Calculated properties

2H-MoTe₂ (P6₃/mmc, No. 194), platinum dopant on a molybdenum site by r²SCAN+rVV10 with HSE06 band edges (remark: such peaks were too low in GaN) -> E_em (radiative e⁻ capture, initial charge +1) 0.55 eV
corundum (Al₂O₃), carbon–gallium complex (C_O–Ga_Al), energetically preferred configuration in each charge state by HSE06 (remark: not checked against measurements) -> relaxation volume in charge state -1 with the Fermi level at the valence band maximum 9.7 Å3, trace of the relaxation volume tensor for q = -1, E_F at the CBM 1.5 Å3
Ga–N bond cleavage in GaF₂(H₂O)-NHGa(OH)₂(H₂O) (a cluster model of GaN) by HF₂⁻ in aqueous solution, 3 additional explicit water molecules, 1 M etchant, pathway in which the metal first binds the incoming group by r²SCAN-D4/SMD//B3LYP-D4 (remark: this method missed its lab check; no saddle was found, so a constrained structure stands in for it; includes the metal's uptake of water; the metal may hold too few waters; forms with a further bridge, which can be much lower, were left out) -> Gibbs free energy of TS3 (Ga-N bond cleavage) relative to the separated reactants at 25 °C 9.3 kJ/mol
zirconium silicide ZrSi₂ (Cmcm, No. 63), diffusion of interstitial zinc, c < a < b setting by r2SCAN -> Bader charge of Zn in the lowest-energy configuration -0.40 e, μ(Zn) in the lowest-energy state 0 μ_B, defect relaxation volume in the ground state 15.4 Å3, minimum Zn-Si distance in the ground state 2.31 Å, minimum Zn-Zr distance in the ground state 2.90 Å
polar orthorhombic (Pca21) Hf₀.₅Zr₀.₅O₂ with S on 1.56% of the anion sites, fully relaxed, single Hf₁₆Zr₁₆O₆₃S SQS by HSE06 on r²SCAN+rVV10 geometries (remark: not checked against measurements) -> computed energy band gap (counting any defect levels) 4.70 eV
cubic La₂O₃, platinum dopant on a lanthanum site, at the 24d position, 6 × O at ⟨d⟩ = 2.45 Å by HSE06 -> maximum stable charge state 3 e, lower end of the stable charge-state range -3 e
a-Si₂N₂O terminated by NH₂ (1.7 nm⁻²), OH (3.4 nm⁻²) and NH (3.4 nm⁻²), O atom (bonded to C and Hf; accepting an H bond from N; one of 4 alike) of intact adsorbed Hf(OMe)4, at a coverage of 0.85/nm² by HSE06 ΔSCF on r²SCAN+rVV10 geometries (remark: not checked against measurements; one small patch, and a learned potential made the glass; the surface is metastable, as it has a lower form) -> O 1s core-level shift with respect to O bound to C and Hf in gaseous hafnium tetramethoxide -0.64 eV
(110)-oriented silicon with hydrogen surface termination outside the reaction site, band of the bend of SiH bonded to three Si (4 modes per cell) beside the reacting site before the step Ge2H6(g) → GeH3* + GeH3* (at two bonded surface atoms (bare Ge and bare Ge)), cell area 1.3 nm² by rev-vdW-DF2 (remark: not checked against measurements) -> IR intensity per cell from the dynamic dipole normal to the surface 2.3 km/mol
the reaction N2O* → NO* + N* on Ru(0001) precovered with 2.5 acac per nm², 1.59 nm² cell, acac: acetylacetonate by optB88-vdW//rev-vdW-DF2 (remark: the same calculation in rev-vdW-DF2 missed its lab check on clean surfaces' barriers) -> activation energy (E_a) relative to the adsorbed reactant state 0.11 eV, reverse barrier referenced to the products adsorbed separately 1.94 eV, apparent activation barrier, referenced to the gas-phase reactant -1.31 eV
fluorinated monoclinic ZrO2(-111), with 18.0 F per nm², top Zr atom (originally bonded to 6 F; already out on the surface, 6.4 Å from its lattice site) carrying 1 CH3COO (the surface has 1 F fewer), in a rebuilt form of the surface, 1.33 nm² cell by r²SCAN+rVV10 (remark: the surface has many rebuilt forms, and lower ones may exist; the surface is metastable, as it has a lower form) -> q_Bader(Zr) 2.83 e, total Bader charge of the ligands -0.64 e, outward atomic displacement of Zr -0.36 Å, shortest zirconium–surface bond length 2.13 Å, number of surface bonds retained by the Zr atom 3
amorphous ternary oxide containing indium and zinc in a mole ratio of 1 to 5, O atom (bonded to 1 In and 3 Zn; 3.01 Å from the defect) at interstitial H (charge +1; as a hydroxyl; nearest metals Zn at 2.2 Å, Zn at 2.4 Å, Zn at 2.6 Å, Zn at 2.7 Å and In at 2.8 Å) by r2SCAN (remark: not checked against measurements; a learned potential made the glass; without the cell's charged background, about 0.2 eV higher per unit of positive charge; with the core hole its sign may differ) -> initial-state O 1s core-level shift (CLS) from the mean O binding energy in the defect-free film -0.08 eV, initial-state O 1s core-level binding energy shift relative to the same atom in the defect-free structure 0.00 eV
am-InGaZnO₄, In atom (neighbours O at 2.04, 2.06, 2.13, 2.19 and 2.20 Å; nearest metal Ga at 2.85 Å; 7.24 Å from the defect) at an O vacancy holding one H (charge 0; as H on metal; the missing O was bonded to 1 In, 1 Ga and 2 Zn; nearest metals Zn at 2.0 Å, Zn at 2.0 Å, Ga at 2.5 Å, In at 2.6 Å and Ga at 3.3 Å) by LAK on r²SCAN geometries (remark: a learned potential made the glass; this form is never the stable one in HSE06) -> l = 0 component of the spin population in the atom's PAW augmentation sphere 0.002 electrons, p-orbital spin population in the atom's PAW sphere 0.001 electrons, atomic d spin population ρ_d within the PAW radius 0.001 electrons